Calculated properties

gas-phase reaction InMe2(vinyl) → InHMe2 + C2H2 by PBE0-D3(BJ) (remark: not checked against measurements) => molar enthalpy of reaction, Δ_rH_m, at 298 K 176.1 kJ mol⁻¹, entropy of reaction at 298 K and 1 bar 133 J/(mol K)
bimolecular gas-phase abstraction step SiCl3 + MoOCl4 → SiCl4 + MoOCl3 by r2SCAN-D4//ωB97X-D3(BJ) (remark: the same calculation in ωB97M-V missed its lab check on transition metals' reaction enthalpies) => H(products) − H(reactants) at 298 K -211.7 kJ mol⁻¹
gas-phase reaction Ru(acac)3 + HF → RuF(acac)2 + Hacac, acac: acetylacetonato by PBE0-D3(BJ) (remark: not checked against measurements) => molar enthalpy of reaction, Δ_rH_m, at 298 K 114.1 kJ mol⁻¹, entropy of reaction at 298 K and 1 bar 73 J/(mol K)
the gas-phase reaction CH3CH(CH3)CHC(CH3)CH3 → Hdmpd + H2, Hdmpd: 2,4-dimethyl-1,3-pentadiene by ωB97M-V//PBE0-D3(BJ) (remark: not checked against measurements) => 298 K enthalpy of reaction 118.5 kJ mol⁻¹
gas-phase reaction SiI3OCH(CH2N(CH3)2)(CH3) → SiIOCH(CH2N(CH3)2)(CH3) + I2 by ωB97M(2)//PBE0-D3(BJ) (remark: not checked against measurements) => 298 K enthalpy of reaction 213.6 kJ mol⁻¹
vapor-phase conversion of RhCl(PF3) into RhHCl2(PF3) via HCl oxidative addition by ωB97M-V//ωB97X-D3(BJ) (remark: this method missed its lab check on transition metals' reaction enthalpies) => H(products) − H(reactants) at 298 K -106.1 kJ mol⁻¹, ΔG of reaction at 100 °C and 1 bar -51.9 kJ mol⁻¹, ΔG of reaction at 200 °C and 1 bar -37.2 kJ mol⁻¹, ΔG of reaction at 300 °C and 1 bar -22.6 kJ mol⁻¹, ΔG of reaction at 400 °C and 1 bar -8.1 kJ mol⁻¹
gas-phase reaction BH3 + H2O → BH2(OH) + H2 by PBE0-D3(BJ) => molar enthalpy of reaction, Δ_rH_m, at 298 K -132.8 kJ mol⁻¹, entropy of reaction at 298 K and 1 bar -16 J/(mol K)
gas-phase reaction GaMe2(tBu) → GaHMe2 + Me2C=CH2 by ωB97M(2)//PBE0-D3(BJ) (remark: not checked against measurements) => molar enthalpy of reaction, Δ_rH_m, at 298 K 85.1 kJ mol⁻¹
gas-phase reaction cyclo[C(CHCH2)CHCHCHCHCH] → cyclo[C(CHCH)CHCHCHCHCH] + H by PBE0-D3(BJ) (remark: not checked against measurements) => 298 K enthalpy of reaction 449.7 kJ mol⁻¹, entropy of reaction at 298 K and 1 bar 117 J/(mol K)
gas-phase reaction Nb(OiPr)5 + NH3 → Nb(NH2)(OiPr)4 + iPrOH by ωB97M(2)//PBE0-D3(BJ) (remark: not checked against measurements) => molar enthalpy of reaction, Δ_rH_m, at 298 K 53.9 kJ mol⁻¹
gas-phase reaction NH3 + cyclo[OSiH2OSiH2OSiH2] → NH2SiH2OSiH2OSiH2OH, second reactant: a molecular model of a siloxane ring of three Si; surface modeled: silica by r2SCAN-D4//ωB97X-D3(BJ) (remark: not checked against measurements) => H(products) − H(reactants) at 298 K 17.6 kJ mol⁻¹
the gas-phase oxidative addition MoCp2 + Si2H6 → Mo(SiH3)2Cp2 by ωB97M-V//ωB97X-D3(BJ) (remark: this method missed its lab check on transition metals' reaction enthalpies) => H(products) − H(reactants) at 298 K -175.4 kJ mol⁻¹, ΔG of reaction at 100 °C and 1 bar -101.8 kJ mol⁻¹, ΔG of reaction at 200 °C and 1 bar -82.6 kJ mol⁻¹, ΔG of reaction at 300 °C and 1 bar -63.5 kJ mol⁻¹, ΔG of reaction at 400 °C and 1 bar -44.7 kJ mol⁻¹
gas-phase reaction Ni(CH2CHCH2)Cp → Ni + cyclo[CH(CH2CHCH2)CHCHCHCH] by CCSD(T)//PBE0-D3(BJ) (remark: not checked against measurements; a large T1 diagnostic; a ground state's spin is unsure) => 298 K enthalpy of reaction 416.2 kJ mol⁻¹
gas-phase reaction Si(CH3)3(N(CH3)2) + SiH3NHSiH3 → Si(CH3)3(N(SiH3)2) + HN(CH3)2, second reactant: a molecular model of an imide bridge; surface modeled: silicon nitride by ωB97M-V//ωB97X-D3(BJ) (remark: not checked against measurements) => H(products) − H(reactants) at 298 K -18.6 kJ mol⁻¹, ΔG of reaction at 100 °C and 1 bar -11.5 kJ mol⁻¹, ΔG of reaction at 200 °C and 1 bar -10.1 kJ mol⁻¹, ΔG of reaction at 300 °C and 1 bar -8.6 kJ mol⁻¹, ΔG of reaction at 400 °C and 1 bar -7.2 kJ mol⁻¹
gas-phase reaction Al(NiPr2)3 → AlH(NiPr2)2 + iPrN=CMe2 by r2SCAN-D4//PBE0-D3(BJ) (remark: not checked against measurements) => molar enthalpy of reaction, Δ_rH_m, at 298 K 122.1 kJ mol⁻¹
the gas-phase reaction SiH3OCH(CH2N(CH3)2)(CH3) → CH3N(CH3)CH2C(CH3)O + SiH4 by ωB97M-V//PBE0-D3(BJ) (remark: not checked against measurements) => 298 K enthalpy of reaction 147.0 kJ mol⁻¹
gas-phase reaction SbH2(NiPr2) → SbH2(NHiPr) + propene by CCSD(T)//PBE0-D3(BJ) (remark: not checked against measurements) => molar enthalpy of reaction, Δ_rH_m, at 298 K 61.2 kJ mol⁻¹
gas-phase reaction AlH2(EtCp) → AlH2(cyclo[C(CH2)CHCHCHCH]) + CH3 by ωB97M-V//PBE0-D3(BJ) (remark: not checked against measurements) => 298 K enthalpy of reaction 325.5 kJ mol⁻¹
gas-phase reaction WF6 + NH3 → WF5(NH2) + HF by ωB97M(2)//PBE0-D3(BJ) (remark: not checked against measurements) => molar enthalpy of reaction, Δ_rH_m, at 298 K 42.9 kJ mol⁻¹
gas-phase reaction Co(iPr-amd)2 → Co(iPr-amd)(CH3) + CH3CH(CH3)NCNCH(CH3)CH3, iPr-amd: N,N'-diisopropylacetamidinate by r2SCAN-D4//PBE0-D3(BJ) (remark: not checked against measurements) => 298 K enthalpy of reaction 231.1 kJ mol⁻¹
gas-phase formation of Rh(CH2CHCH2)2Cl and SiH2ClCH2CHCH2 from Rh(CH2CHCH2)3 and SiH2Cl2 via ligand exchange by PW6B95-D3(BJ)//ωB97X-D3(BJ) (remark: not checked against measurements) => H(products) − H(reactants) at 298 K 41.6 kJ mol⁻¹
gas-phase reaction CH2ICHO → CH2CO + HI by r2SCAN-D4//PBE0-D3(BJ) (remark: not checked against measurements) => 298 K enthalpy of reaction 47.6 kJ mol⁻¹
gas-phase protolysis WH2Cp2 + HCOOH → WH2(HCOO)Cp + CpH by PW6B95-D3(BJ)//ωB97X-D3(BJ) (remark: the same calculation in ωB97M-V missed its lab check on transition metals' reaction enthalpies) => H(products) − H(reactants) at 298 K 149.9 kJ mol⁻¹
the gas-phase reaction TiCp(OMe)3 + NH3 → Ti(NH2)(OMe)3 + CpH by ωB97M(2)//PBE0-D3(BJ) (remark: not checked against measurements) => molar enthalpy of reaction, Δ_rH_m, at 298 K 76.2 kJ mol⁻¹